Computed values

3R-molybdenum disulfide, +1% [0001] uniaxial strain
functional: r2SCAN+rVV10
total energy per atom referenced to zero strain: 0.102 meV atom⁻¹
longitudinal stress in uniaxial tension (+) or compression (−): 0.413 GPa

gold indium sulfide AuInS$_2$ (R$\bar{3}$m), -1% [0001] uniaxial strain
functional: r2SCAN meta-GGA
total energy per atom referenced to zero strain: 1.463 meV atom⁻¹
longitudinal stress in uniaxial tension (+) or compression (−): -1.986 GPa